When the recoil ejection of SiCl from the surface of initially bare Si(100), with buckled dimers (p(2×2)), then modified (added HCl: 1.7 per nm²) (kick along the outward normal to the group SiCl as a whole, which has 3 Si-Si bonds to the surface and whose Si lies 1.94 Å below the highest atom, 1.18 nm² cell at 0 K) is calculated with r²SCAN molecular dynamics (remark: not checked against measurements), the outward translational energy of desorbed SiCl (estimated, 9.443 eV recoil) is 0.04 eV, the outward translational energy of desorbed SiCl (estimated, 9.962 eV recoil) is 0.74 eV and the outward translational energy of desorbed SiCl (estimated, 11.14 eV recoil) is 3.22 eV.